Calculated properties

Calculations on gaseous PbH4 (name: lead tetrahydride) with ωB97X-D3(BJ) yield a Pb-H distance (center to ligand) of 1.742 Å, a smallest H-Pb-H angle of 109 degrees and a largest H-Pb-H angle of 110 degrees.